Formula & Space group & Theory & Formation energy from the elements [eV atom⁻¹] & observed \\
\hline
CsSCN & Pnma, orthorhombic & vdW-DF2 & -0.6 & formation enthalpy = -50 kcal/mol (298 K, thiocyanate) \\
beta-K2SO4-type Ba$_{2}$SiO$_{4}$ & - & vdW-DF3-opt2 & -3.2 & formation enthalpy = -2287.8 kJ/mol (298 K) \\